When the reaction MoO2Cl2 → MoO2Cl* + Cl* at a full inhibitor layer of acetylacetone (enol) (bound by Hacac → C5H7O2* + ½ H2; 2.7 per nm²), less one molecule per cell, on bare Cu(111) slab (at a gas pressure of 10 Pa, in a 1.48 nm² simulation cell) is calculated with transition-state theory on r²SCAN+rVV10 (remark: not checked against measurements; from a constrained structure, not a true saddle; the inhibitors move aside, over an unknown barrier; the product can fall back, so it assumes a further step that takes 1 s; with estimated vibrations), the log10 of the net rate per site in s⁻¹ at 250 °C, ignoring competing reactions is 3.6, the log10 of the net rate per site in s⁻¹ at 400 °C, ignoring competing reactions is 3.0 and the log10 of the net rate per site in s⁻¹ at 550 °C, ignoring competing reactions is 0.9.
When the reaction [C5H7O2]* + MoCl5 → Cl* + [C5H7O2]MoCl4* at a full inhibitor layer of acetylacetone (enol) (bound by Hacac → C5H7O2* + ½ H2; 3.3 per nm²) on bare Mo(110) slab (at a gas pressure of 10 Pa, in a 1.54 nm² simulation cell) is calculated with transition-state theory on r²SCAN+rVV10 (remark: not checked against measurements; each molecule is taken to wait as the bound ion; from a constrained structure, not a true saddle; the adsorbed precursor is ionized, so this holds only at about one per cell; the product can fall back, so it assumes a further step that takes 1 s; with estimated vibrations), the log10 of the net rate per site in s⁻¹ at 250 °C, ignoring competing reactions is -3.4, the log10 of the net rate per site in s⁻¹ at 400 °C, ignoring competing reactions is -3.1 and the log10 of the net rate per site in s⁻¹ at 550 °C, ignoring competing reactions is -4.5.
We ran transition-state theory on optB88-vdW//r²SCAN+rVV10 on the reaction [C4H9S]* + HfCl4 → Cl* + [C4H9S]HfCl3* at a full inhibitor layer of butanethiol (bound by BuSH + OH* → C4H9S* + H2O; 3.1 per nm²), less one molecule per cell, on non-crystalline Ta2O5 with 4.7 surface OH groups per square nanometer (at a gas pressure of 10 Pa, in a 1.27 nm² simulation cell) (remark: not checked against measurements; an unconfirmed saddle; one patch of a glass that a learned potential made; the slab has a lower form; with estimated vibrations) and found that its log10 of the forward rate constant from the adsorbed state (s⁻¹) at 250 °C is 5.9.
When r-TiO2 (rutile phase) ((110) film strained 25% of the way to the lattice of SnO2, space group Imma, the ideal rutile cell's axes a ≤ b) is calculated with r²SCAN+rVV10 (remark: this method missed its lab check; functionals disagree on whether it's polar; its symmetry isn't settled; r2SCAN+rVV10 missed a lab check of how strain shifts anatase's soft mode; undoped rutile TiO2 comes out much too soft), the soft-mode frequency (E ∥ a) is 123 cm-1, the wavenumber of the soft transverse optical phonon polarised along b is 123 cm-1, the soft phonon frequency for polarization along c is 18 cm-1, the fractional soft-mode contribution to ε_ion along a is 0.44, the fraction of the b-axis ionic permittivity due to the soft mode is 0.44 and the c-axis soft-mode contribution normalized to the c-axis ionic dielectric constant is 0.83.
We ran r2SCAN on an O atom (bonded to 3 In and 1 Zn; 3.11 Å from the defect) at interstitial H (charge +1; as a hydroxyl; nearest metals In at 2.6 Å, Zn at 2.7 Å, In at 2.7 Å, In at 2.7 Å and In at 2.8 Å) in amorphous 2:1:2 indium-gallium-zinc oxide (remark: such values missed their lab check; a learned potential made the glass) and found that its ¹⁷O C_Q is -0.90 MHz and its asymmetry parameter η of the electric field gradient tensor is 0.64.
We ran r²SCAN-D4//ωB97X-D3(BJ) on the reaction Ta(O)H(g) + e⁻ → TaH⁺(g) + O(g) + 2e⁻ (remark: not checked against measurements; a ground state's spin is unsure) and found that its 0 K thermochemical threshold energy is 15.50 eV.
We ran rev-vdW-DF2//r²SCAN+rVV10 on the ligand transfer F* + NbCl5 → Cl* + NbFCl4, which hands Cl to a top Zn atom (originally bonded to 4 F and 1 O) on fluorinated wurtzite ZnO(10-10) with 11.9 F/nm² (1.34 nm^2 surface supercell) (remark: not checked against measurements; the surface is metastable, as it has a lower form) and found that its reaction energy from the separated reactants to the separated products is -0.74 eV, its energy of the adsorbed product state with respect to the separated reactants is -1.49 eV and its desorption energy (E_des) of the gas-phase product is 0.75 eV.
When a threefold-coordinated Ga atom with one dangling bond and three N neighbours, near the interface between Si3N4 and the polar faces of GaN (0.6 Å into the GaN from interface 1, the Ga face, (0001), of GaN against Si3N4, total charge 0, reaction: Ga• + H2O → Ga-OH + H) is calculated with r2SCAN (remark: one path at one site in one model; the bonds that change differ from those named; the released atom ends up bonded, not free; only H's modes are counted; not checked against measurements), the zero-point energy contribution to the forward reaction barrier for hydrogen (¹H) is -0.245 eV, the zero-point energy contribution to the forward reaction barrier for deuterium is -0.173 eV, the ZPE correction to the reverse activation energy (H) is -0.216 eV, the ΔE_ZPE,rev (D) is -0.153 eV, the ZPE correction to ΔE_rxn with ordinary hydrogen (protium) is -0.029 eV and the change in reaction energy due to zero-point energy, deuterated is -0.021 eV.
When O atom adsorbed on the Si-terminated Mo5Si3(110) surface is calculated with rev-vdW-DF2, the shortest adsorbate-to-substrate O–Si bond distance is 1.75 Å and the shortest adsorbate-to-substrate O–Mo bond distance is 2.11 Å.
When the gas-phase reaction GeH3(OtBu) → GeH2(OtBu) + H is calculated with PBE0-D3(BJ), the Ge-L bond length in the reactant (L = leaving ligand, bound through H) is 1.533 Å, the Wiberg-Mayer bond order to the leaving group (total) is 0.92, the compliance-based force constant of the bond that breaks is 262 N/m, the Σq_Bader over the atoms of the leaving ligand, reactant state is -0.36 e and the ΔE_elec for dissociation into unrelaxed fragments is 350 kJ mol⁻¹.
We ran PBE0-D3(BJ) on the gas-phase reaction AlH2(SiH3) → AlH(SiH3) + H (remark: not checked against measurements) and found that its reaction enthalpy for bond cleavage at 298 K is 324.6 kJ mol⁻¹ and its ΔS of reaction at T = 298 K and p = 1 bar is 108 J/(mol K).
When an O atom (neighbours Zn at 2.06 Å (which has 4 O), In at 2.11 Å (5 O), In at 2.15 Å (5 O), In at 2.24 Å (6 O); 2.32 Å from the defect) at an O vacancy (charge +2; the missing O was bonded to 2 In, 1 Ga and 1 Zn; nearest metals In at 2.3 Å, In at 2.3 Å, Zn at 2.5 Å, Ga at 2.9 Å and Ga at 3.2 Å) in amorphous InGaZnO4 is calculated with LAK with a full core hole on r²SCAN geometries (remark: such values missed their lab check; a learned potential made the glass), the O K-edge XANES onset shift (same atom, with defect minus without) is -0.22 eV and the O K-edge XANES centroid shift (same atom, with defect minus without) is -0.36 eV.
We ran ωB97X-D3(BJ) on gaseous Zn(OH)(acac) (name: (acetylacetonato)(hydroxo)zinc) and found that its Hirshfeld charge q(Zn) is 0.58 e, its charge on the hydroxy group from Hirshfeld population analysis is -0.34 e and its total Hirshfeld charge of the acac fragment is -0.24 e.
We ran RPBE on rescaled r²SCAN geometries on B trapped at a vacancy of Ti in Ti2AlC (P63/mmc) (B next to 3 C, including the vacancy's formation, B taken from α-rhombohedral B, removed Ti referred to the pure element) (remark: not checked against measurements) and found that its heat of solution without zero-point correction is 3.74 eV.
We ran r2SCAN on a Ge dangling bond (backed by two Ge and one O) with P in place of the Ge near the interface of SiO2 on Ge(001) (d_int = 0.6 Å (in Ge, from interface #1)) (remark: one site in one model; one charge is only metastable; the same calculation in HSE06 missed its lab check) and found that its thermodynamic charge-state transition energy (+2/0) from the top of the germanium valence band is -1.22 eV.
We ran r²SCAN+rVV10 on the reaction In(CH3)3(g) → In(CH3)2* + CH3* (dissociative adsorption; In(CH3)2 goes to the N rest atom and CH3 to the Al adatom) at an adatom and the nearest rest atom (bare Al and bare N) on clean AlN(000-1)-(2×2) with Al adatoms (periodic surface cell, 1.00 nm²) (remark: not checked against measurements; other bonds change too) and found that its reaction energy with the separated reactants as the zero of energy, to the product is -4.80 eV.